Computed values

trimolybdenum silicide (Mo<sub>3</sub>Si) (Pm-3n, no. 223), vacancy-mediated Pt diffusion, substituting for Mo, as a complex with a vacant Mo site
functional: optB86b-vdW on r2SCAN geometries
remark: the same calculation in r2SCAN missed its lab check; an upper bound
activation energy of diffusion at a fixed vacancy concentration: 1.63 eV

a single Pd adatom on Al(100)
functional: transition-state theory on RPBE with r2SCAN+rVV10's prefactor
remark: the same calculation in r2SCAN+rVV10 missed its lab check on barriers; the adatom is partly embedded, or the surface buckles under it
rate per path of hopping in the easiest direction (25 °C): 2.3e-07 s⁻¹
rate per path of hopping in the easiest direction (100 °C): 0.0018 s⁻¹
rate per path of hopping in the easiest direction (250 °C): 49 s⁻¹
rate per path of hopping in the easiest direction (400 °C): 14000 s⁻¹

zinc blende Al0.75Sc0.25N with Zn on 4.17% of the cation sites and Zr on 4.17% of the cation sites, stress-free, one quasi-random Al32Sc12Zr2Zn2N48 cell
functional: r2SCAN+rVV10
remark: the same calculation in HSE06 missed its lab check
computed band gap (counting any defect levels): 2.7 eV

amorphous In-Ga-O with In:Ga = 2:1, In atom (bonded to 5 O; 3.78 Å from the defect) at an O vacancy holding two H (charge 0; as two H on metals; the missing O was bonded to 1 In and 2 Ga; nearest metals Ga at 1.9 Å, Ga at 2.0 Å, In at 2.5 Å, In at 3.1 Å and In at 3.3 Å)
functional: r2SCAN meta-GGA
remark: not checked against measurements; a learned potential made the glass; with the core hole its sign may differ
initial-state In 1s binding-energy shift (relative to its element's mean in the defect-free film): 0.27 eV
initial-state In 1s binding-energy shift (relative to the same atom without the defect): 0.04 eV

α-quartz SiO2 (P3221), Al on Si's site next to interstitial Cu, charge 0, atom: Al with 4 O at 1.70 to 1.78 Å, part of the defect
functional: r2SCAN ΔSCF
remark: such values missed their lab check, which had only other elements
core-level Al 2p binding-energy shift (relative to Al on Si's site at charge -1): 1.44 eV
initial-state part of the Al 2p shift (relative to Al on Si's site at charge -1): 1.48 eV
final-state (screening) part of the Al 2p shift (relative to Al on Si's site at charge -1): -0.04 eV

Pca2_1 Hf<sub>0.5</sub>Zr<sub>0.5</sub>O<sub>2</sub> (010) slab in vacuum (6 cation layers), polar axis c, Hf and Zr in alternate planes, 2×1 cell, bare, doped with 1 Ti for Hf per 53 Å² cell, dopants in the middle layers
functional: one-shot HSE06 on r2SCAN+rVV10 orbitals and geometries
remark: not checked against measurements
solution energy (taking up rutile TiO2 and giving off monoclinic HfO2): 0.132 eV per Ti

reaction CH3C(O)CHC(CH2)O* → CH3C(O)CHCCH2* + O* on Si-terminated IrSi(011) (axes b < a < c) precovered with 2.5 OH per nm², surface cell area 1.57 nm²
functional: harmonic transition-state theory on rev-vdW-DF2
remark: this method missed its lab check on clean surfaces' barriers
log10 of the forward rate constant in s⁻¹ (200 °C): 1.1
log10 of the forward rate constant in s⁻¹ (300 °C): 3.4
log10 of the forward rate constant in s⁻¹ (400 °C): 5.0
log10 of the backward rate constant in s⁻¹ (300 °C, per site at unit coverages): 8.8

wurtzite aluminum nitride, vanadium-for-Al substitution, charge 0, spin 1, about C3v symmetry, nucleus: N with 3 Al at 1.87 to 1.89 Å and 1 V at 1.97 Å, 1.97 Å from the atom with the most spin, mean of 3 alike
functional: HSE06 hybrid DFT
isotropic ¹⁴N hyperfine coupling a: -2.92 MHz
axial ¹⁴N hyperfine coupling b (A∥ = a + 2b): -0.41 MHz
quadrupole coupling eQVzz/h of ¹⁴N: -0.21 MHz
field-gradient asymmetry η: 0.86
net spin on the atom (in its Voronoi cell): 0.019 electrons
net s spin on the atom (in its PAW sphere): -0.002 electrons

reaction Co(EtCp)2* → Co(cyclo[C(CHCH3)CHCHCHCH])(EtCp)* + H* on Si-terminated CoSi2(111) precovered with 5.4 Cl per nm², surface cell area 1.49 nm²
functional: harmonic transition-state theory on r2SCAN+rVV10//rev-vdW-DF2
remark: the same calculation in rev-vdW-DF2 missed its lab check on clean surfaces' barriers; includes a transfer of charge that depends on the cell, and is probably overstated; may be too fast, as any rise to the separated fragments isn't counted
log10 of the forward rate constant in s⁻¹ (200 °C): 0.6
log10 of the forward rate constant in s⁻¹ (300 °C): 2.8
log10 of the forward rate constant in s⁻¹ (400 °C): 4.3

the gas-phase ligand exchange TaH3Br2 + BH3 → TaH4Br + BH2Br
functional: PBE0-D3(BJ)//ωB97X-D3(BJ)
remark: not checked against measurements
reaction enthalpy at 298 K: 115.0 kJ/mol

unsupported (110) nanosheet comprising 6 cationic layers of t-Hf<sub>0.5</sub>Zr<sub>0.5</sub>O<sub>2</sub> (P42/nmc), indexing cell: 3.6 × 3.6 × 5.2 Å, cation order: alternating Hf/Zr planes, H<sub>2</sub>O coverage: 2 per 26 Å² cell on each face
functional: one-shot HSE06 on r2SCAN+rVV10 orbitals and geometries
remark: the same calculation in r2SCAN+rVV10 missed its lab check; the bare film is only metastable; it may have no barrier to the lower form; only metastable
energy change from the bare film (per H2O taken up, negative if favorable): -1.586 eV

one Cs atom on free-standing pristine monolayer GaSe, where it lands, in a periodic sheet of 64 atoms
functional: HSE06+rVV10 on r2SCAN+rVV10 geometries
remark: the spin state depends on the k-mesh
highest filled level relative to the vacuum (on the atom's side): -2.29 eV
lowest empty level relative to the vacuum (on the atom's side): -2.14 eV

clean (0001) surface of ruthenium, band of the C-H stretch of CH3 bonded to C (the higher in wavenumber of 2 such; 2 modes per cell) at the reacting site after the step SiH3(NiPr2) → SiH3* + NiPr2*, cell area 1.0 nm²
functional: r2SCAN+rVV10
remark: the product may have lower forms
mean length of the stretching bonds: 1.094 Å
Cartesian force constant between the bond's two atoms (along the bond): 29.6 eV/Å²

Bi<sub>3</sub>SbTe<sub>6</sub> (R-3m, no. 166), B<sub>i</sub>, ordered alloy, chemical potentials referenced to the elemental phases
functional: rev-vdW-DF2 with HSE06 band edges
remark: a lower state may be missing; not checked against measurements
formation energy with Fermi level in mid gap: 2.26 eV
most stable charge with Fermi level in mid gap: 1 e

a shorted capacitor of polar (Pca21) Hf0.5Zr0.5O2 (001) between Ti-ended TiN(111) electrodes, 8 cation planes thick, ordered alloy, rock-salt TiN strained to fit the film, abrupt single-domain model, polarization counted from cubic fluorite, with Sc in place of all the outermost cations and 1/2 O removed for each outermost cation at its top interface
functional: PBEsol on r2SCAN+rVV10 geometries
remark: not checked against measurements
energy difference between the polarities (polarized up minus down): -0.50 J/m²

BAs:Mg (F-43m, [Mg] = 1.1×10²¹ cm⁻³, 3.12% of the B sublattice), periodic neutral impurities, r2SCAN lattice of the undoped host, spin-orbit coupling neglected
functional: HSE06 on r2SCAN geometries
remark: not checked against measurements
shift on doping of the lowest level into which the valence band edge splits: -0.951 eV
spectral weight of the lowest level into which the valence band edge splits: 16 %
shift on doping of the second-lowest level into which the valence band edge splits: 0.279 eV
spectral weight of the second-lowest level into which the valence band edge splits: 81 %

elementary step cyclo[CCH(O)CH<sub>2</sub>CH<sub>2</sub>CHCHCH<sub>2</sub>CH<sub>2</sub>]* → cyclo[CCH(O)CH<sub>2</sub>CH<sub>2</sub>CCHCH<sub>2</sub>CH<sub>2</sub>]* + H* on the Ir(100) surface
functional: rev-vdW-DF2
remark: not checked against measurements
reaction energy (each species adsorbed separately): -0.58 eV

amorphous InGaZnO_x (In/Ga/Zn molar ratio 1/4/1), Ga atom (bonded to 4 O; 3.77 Å from the defect) at interstitial H (charge +1; as a hydroxyl; nearest metals Ga at 2.5 Å, Ga at 2.6 Å, Ga at 2.6 Å, Ga at 3.1 Å and Ga at 3.2 Å)
functional: r2SCAN meta-GGA
remark: not checked against measurements; a learned potential made the glass; without the cell's charged background, about 0.2 eV higher per unit of positive charge; with the core hole its sign may differ
initial-state Ga 1s binding-energy shift (relative to its element's mean in the defect-free film): 0.53 eV
initial-state Ga 1s binding-energy shift (relative to the same atom without the defect): 0.05 eV

H interstitial near SiO<sub>2</sub> on both polar faces of Al<sub>0.25</sub>Ga<sub>0.75</sub>N, 0.0 Å into the amorphous SiO2 from interface 2, the N face, (000-1), of Al0.25Ga0.75N against SiO2, bonded to 1 O at charge +1, bonded to 1 N at charge -1, Fermi level at the VBM of Al0.25Ga0.75N, against H2 molecules
functional: HSE06 hybrid DFT
remark: one site in one model; the H stays a proton, with its electrons on the stack's own atoms; not checked against measurements
formation energy (charge 0): 0.74 eV
formation energy (charge -1): 3.75 eV

non-crystalline SiC hydrogenated to 42 at.% H (cell formula Si<sub>40</sub>C<sub>44</sub>H<sub>60</sub>), one CO molecule, at one cell's bottleneck, in a ring of 9 Si and 9 C atoms, centred 1.61 Å from the nearest atom of the undisturbed glass, closest contact C to H 1.85 Å
functional: rev-vdW-DF2 on r2SCAN+rVV10 geometries
remark: not checked against measurements; the glass is a bond-switching model; for the intact gas, which may also react with the glass
barrier to permeation (highest point of the easiest path through the glass, relative to the free gas): 1.78 eV
barrier to diffusion (highest point of the easiest path through the glass, relative to the lowest site): 2.14 eV

clean InP(001)-(2×4) mixed-dimer reconstruction, reaction As(CH3)3(g) → As(CH3)2* + CH3* (dissociative adsorption; As(CH3)2 goes to the P atom and CH3 to the In atom) at the two atoms of one dimer (bare In and bare P), 2.77 nm² supercell
functional: transition-state theory on rev-vdW-DF2//r2SCAN+rVV10
remark: r2SCAN+rVV10 missed its lab check on barriers
log10 of the rate of crossing the barrier in s⁻¹ (from the gas at 1 Torr, per free site, 400 °C): -6.3
log10 of the rate of crossing the barrier in s⁻¹ (from the gas at 1 Torr, per free site, 550 °C): -4.7
log10 of the rate of crossing the barrier in s⁻¹ (from the gas at 1 Torr, per free site, 700 °C): -3.6
log10 of the rate constant of crossing the barrier in s⁻¹ (from the adsorbed state, 400 °C): -0.5
log10 of the rate constant of crossing the barrier in s⁻¹ (from the adsorbed state, 550 °C): 2.0
log10 of the rate constant of crossing the barrier in s⁻¹ (from the adsorbed state, 700 °C): 3.7

the aqueous cleavage of the Si-N bond of Si(NHSiH3)F2-NHSiH3 (a cluster model of silicon nitride) by HF2⁻ with NH4⁺, 3 further explicit waters, etchant at 1 mol/L, its parts already together, an alternative to the lowest path found, associative path
functional: ωB97M-V/SMD//B3LYP-D4
remark: this method missed its lab check; ωB97M-V's Si-N barriers are far below those from measured etch rates
Gibbs energy barrier at 25 °C (largest rise from the reactants or any minimum reached first): 34.9 kJ/mol

amorphous In-Zn-O with In:Zn = 1:3, O atom (bonded to 4 In; 3.36 Å from the defect) at interstitial H (charge -1; as H on metal; nearest metals Zn at 1.7 Å, In at 1.9 Å, Zn at 2.2 Å, In at 2.5 Å and Zn at 2.9 Å)
functional: LAK on r2SCAN geometries
remark: such values missed their lab check; a learned potential made the glass; usually not the lowest form at this charge
quadrupole coupling C_Q of ¹⁷O: 1.92 MHz

Gd-doped monoclinic Hf<sub>0.5</sub>Zr<sub>0.5</sub>O<sub>2</sub> (P21/c) with Gd on 12.5% of cation sites and charge-compensating vacancies on 3.12% of O sites, in-plane lattice fixed to the polar phase's (001) plane at 0% biaxial strain, most stable orientation of this phase, one Hf<sub>14</sub>Zr<sub>14</sub>Gd<sub>4</sub>O<sub>62</sub> special quasirandom structure
functional: HSE06 on r2SCAN+rVV10 geometries
remark: not checked against measurements
energy relative to the polar Pca21 film: -26.0 meV per formula unit